Calculated properties

With ωB97M-V//r2SCAN+rVV10, we obtain for the reaction O-H* + Ru(EtCp)(dmpd) → O-Ru(EtCp)* + Hdmpd (Ru(EtCp)(dmpd) = (2,4-dimethylpentadienyl)(ethylcyclopentadienyl)ruthenium) at a full inhibitor layer of acetic acid (bound by AcOH + OH* → C2H3O2* + H2O; 3.4 per nm²) on amorphous SiO2 with 4.1 OH/nm² (surface cell area 1.45 nm²) (remark: not checked against measurements; from a constrained structure, not a true saddle; one patch of a glass that a learned potential made; the slab has a lower form) a TS energy relative to separated reactants of 1.01 eV and a change in transition-state energy due to the inhibitor (inhibited − uninhibited, most favorable site on each) of 1.47 eV.
With ωB97M-V//r2SCAN+rVV10, we obtain for the reaction [C2H2N3]* + HfCp(NMe2)3 → NMe2* + [C2H2N3]Hf(C5H5)(NMe2)2 (HfCp(NMe2)3 = (cyclopentadienyl)tris(dimethylamido)hafnium) at a full inhibitor layer of 1,2,4-triazole (bound by triazole + NH2* → C2H2N3* + NH3; 3.4 per nm²), less one molecule per cell, on amorphous Si3N4 with 4.3 NH2 and 4.3 NH per nm² (1.16 nm² cell) (remark: not checked against measurements; a lower path may exist; its edge-sharing tetrahedra may be unusually reactive; one patch of a glass that a learned potential made; the slab has a lower form) a TS energy relative to separated reactants of 0.72 eV and a reaction barrier from the adsorbed state of 2.04 eV.
With rev-vdW-DF2//r2SCAN+rVV10, we obtain for the reaction Hf(NMe2)4 → C8H23HfN4* + H* (by C-H scission; Hf(NMe2)4 = tetrakis(dimethylamido)hafnium) at a full inhibitor layer of benzenethiol (bound by PhSH → C6H5* + S* + ½ H2; 1.9 per nm²) on pristine Ru(0001) (surface cell area 1.57 nm²) (remark: not checked against measurements; the inhibitors move aside, over an unknown barrier) a TS energy relative to separated reactants of 0.58 eV, a reaction barrier from the adsorbed state of 1.33 eV, a change in transition-state energy due to the inhibitor (inhibited − uninhibited, most favorable site on each) of 3.42 eV and a reaction energy to the adsorbed products, relative to the separated reactants of -0.21 eV.
Calculations on the reaction HfCp(NMe2)3 → C11H22HfN3* + H* (by C-H scission; HfCp(NMe2)3 = (cyclopentadienyl)tris(dimethylamido)hafnium) at a full inhibitor layer of methanethiol (bound by MeSH → CH3S* + ½ H2; 8.1 per nm²) on pristine W(110) (surface cell area 1.48 nm²) with rev-vdW-DF2//r2SCAN+rVV10 (remark: not checked against measurements) yield a TS energy relative to separated reactants of 2.98 eV, a reaction barrier from the adsorbed state of 3.60 eV and a change in transition-state energy due to the inhibitor (inhibited − uninhibited, most favorable site on each) of 5.64 eV.
Calculations on the reaction Si-O + HCl → Si-Cl + H-O of one molecule with one Si-O bond in FSG (SiOF) with 7 at.% F (modeled as Si36F8O68) (for one 1.62 Å Si–O bond chosen for its low-energy transition state, attacked Si coordinated by 4 O, leaving O by 2 Si, Si–O–Si angle 131°) with r2SCAN+rVV10 (remark: barely checked against measurements; the glass is a bond-switching model; probably about 0.2 eV too low, to judge by coupled cluster on molecules; leaves out any barrier to the bond's final parting; a higher saddle may lie on the way) yield a relative TS energy ΔETS (w.r.t. the gas-phase reactant and guest-free glass) of 0.83 eV and an Ea (from the molecule's lowest state next to the bond) of 1.19 eV.
With ωB97M-V//r2SCAN+rVV10, we obtain for the reaction O-H* + MoO2Cl2 → O-MoO2Cl* + HCl at a full inhibitor layer of hexafluoroacetylacetone (enol) (bound by Hhfac + OH* → C5HO2F6* + H2O; 2.7 per nm²), less one molecule per cell, on amorphous Al2O3 with 7.2 OH per nm² (1.11 nm² cell) (remark: not checked against measurements; one patch of a glass that a learned potential made; the slab has a lower form) a TS energy relative to separated reactants of 0.01 eV, a reaction barrier from the adsorbed state of 0.75 eV, a reaction energy to the adsorbed products, relative to the separated reactants of -0.29 eV and a net reaction energy with reactants and products at infinite separation of -0.13 eV.
With r2SCAN+rVV10, we obtain for the reaction B-O + NH3 → B-NH2 + H-O of one molecule with one B-O bond in borophosphosilicate glass (Si28B6P4O75, B:P:Si = 3:2:14) (one representative bond, r = 1.35 Å, attacked atom B (neighbors O ×3), leaving atom O (neighbors B ×1, Si ×1, bond angle 149°)) (remark: barely checked against measurements; the glass is a bond-switching model; probably about 0.2 eV too low, to judge by coupled cluster on molecules) a relative TS energy ΔETS (w.r.t. the gas-phase reactant and guest-free glass) of 0.97 eV.
Calculations on the reaction O-H* + HfI4 → O-HfI3* + HI at a full inhibitor layer of butanethiol (bound by BuSH + OH* → C4H9S* + H2O; 3.3 per nm²), less one molecule per cell, on amorphous HfO2 with 6.7 OH/nm² (surface cell area 1.19 nm²) with r2SCAN+rVV10 (remark: not checked against measurements; an unconfirmed saddle; one patch of a glass that a learned potential made) yield a TS energy relative to separated reactants of -0.82 eV, a reaction barrier from the adsorbed state of 0.77 eV and a change in transition-state energy due to the inhibitor (inhibited − uninhibited, most favorable site on each) of 1.32 eV.
With PBE0-D3(BJ) on r2SCAN+rVV10 geometries, we obtain for the reaction Si-H + H2S → Si-SH + H2 of one molecule with one Si-H bond in a-SiCN:H with 39 at.% H (modeled as Si36N22C28H54) (at one 1.49 Å bond picked as typical, with the attacked Si bonded to H at 1.49, N at 1.73, N at 1.78 and C at 1.95 Å, and the leaving H to 1 Si) (remark: barely checked against measurements; the glass is a bond-switching model; probably about 0.2 eV too low, to judge by coupled cluster on molecules) a relative TS energy ΔETS (w.r.t. the gas-phase reactant and guest-free glass) of 1.75 eV and an Ea (from the molecule's lowest state next to the bond) of 2.26 eV.
Calculations on the reaction Si-N + NH3 → Si-NH2 + H-N of one molecule with one Si-N bond in amorphous SiOCN with 11% H (modelled as Si40O40N18C10H14) (at one 1.8 Å bond picked for a low transition state, with the attacked Si bonded to 1 O, 2 N and 1 C, and the leaving N to 3 Si at angles of 111° and 131° to the bond) with r2SCAN+rVV10 (remark: barely checked against measurements; the glass is a bond-switching model; probably about 0.2 eV too low, to judge by coupled cluster on molecules) yield a relative TS energy ΔETS (w.r.t. the gas-phase reactant and guest-free glass) of 0.35 eV.
Calculations on the reaction MoCl5 → MoCl4* + Cl* at a full inhibitor layer of 1-hexyne (bound by BuCCH → C6H9* + ½ H2; 5.9 per nm²), less one molecule per cell, on bare Mo(110) (1.54 nm² cell) with optB88-vdW//r2SCAN+rVV10 (remark: not checked against measurements; from a constrained structure, not a true saddle; the inhibitors move aside, over an unknown barrier; the top may be a constrained point on the way into the layer) yield a TS energy relative to separated reactants of -0.66 eV.
Calculations on the reaction Hf(NMe2)4 → C8H23HfN4* + H* (by C-H scission; Hf(NMe2)4 = tetrakis(dimethylamido)hafnium) at a full inhibitor layer of CF3COOH (bound by CF3COOH → C2O2F3* + ½ H2; 6.1 per nm²), less one molecule per cell, on pristine Cu(111) (surface cell area 1.48 nm²) with optB88-vdW//r2SCAN+rVV10 (remark: not checked against measurements) yield a TS energy relative to separated reactants of -0.84 eV, a reaction barrier from the adsorbed state of 0.54 eV and a reaction energy to the adsorbed products, relative to the separated reactants of -1.77 eV.